Calculated properties

We ran AM05 on the (001) tetragonal Rb2PdH2 surface (I4/mmm) (film thickness 12.7 Å) and found that its electron affinity is 0.35 eV.